Calculated properties

the gas-to-solid reaction forming one WSi2(s) from W(C6H6)2(g) and 2 SiH4(g), with 6 C2H2(g) and 4 H2(g) as by-products was studied in CCSD(T) with measured sublimation enthalpies and rev-vdW-DF2's formation energy of the solid, where its reaction enthalpy at 298 K equals 8.74 eV. Within r2SCAN ΔSCF on r2SCAN+rVV10 geometries, an N atom (in C2H8N, which has no bond to the surface; bonded to 2 H and 2 C; donating 2 H bonds to O) of reacted HNMe2 (turned into C2H8N (with H from the slab, with no bond to the surface)) on hydroxylated α-Al2O3(0001), with 5.1 terminal OH and 5.1 bridging OH per nm² (coverage 0.73 per nm²) (remark: not checked against measurements; other products may be lower) is found to have a core-level N 1s binding-energy shift (relative to N bonded to H and 2 C in gaseous HNMe2) of 2.63 eV, an initial-state part of the N 1s shift (relative to N bonded to H and 2 C in gaseous HNMe2) of 3.68 eV and a final-state (screening) part of the N 1s shift (relative to N bonded to H and 2 C in gaseous HNMe2) of -1.05 eV. Within r2SCAN meta-GGA, C on O's site next to interstitial K in alpha-quartz SiO2 in P3221 (net spin 2 μB at charge +1 and 1 μB at charge 0, in a metastable form at charge 0) (remark: this method missed its lab check) is found to have a transition level above valence band (+1/0) of 3.25 eV and a transition level below conduction band (+1/0) of 3.36 eV. Within a mean-field microkinetic model on optB88-vdW//rev-vdW-DF2 (worse than guessing on published processes), thermal ALD of Ni2Al3 on Al-terminated Ni2Al3(10-11) from Ni(acac)2, then AlH(CH3)2 (doses: 10 Pa for 2 s then 100 Pa for 10 s, with 5 s purges, acac: acetylacetonate) (remark: this model missed its lab check; the precursor already loosens a ligand as it lands; the model has no sink for the precursor's carbon, so any that stays limits growth; growth, with solid Al2O3 favoured; the co-reactant alone keeps depositing its own metal) is found to have a net Al growth per cycle (100 °C) of 1.1 atoms/nm² and a net Ni growth per cycle (100 °C) of 0.72 atoms/nm².